{"compound": "the gas-phase ligand exchange RuH2F3 + AlH3 → RuH3F2 + AlH2F", "method": "ωB97X-D3(BJ)", "remark": "a species has a lower, rearranged form; a species is a high-lying doublet, not what would really form", "Ru-F distance (reacting bond in the first reactant) [Å]": 1.80, "Ru-F Mayer bond order (reacting bond in the first reactant)": 0.85, "Hirshfeld charge on the Ru in the first reactant [e]": 0.71}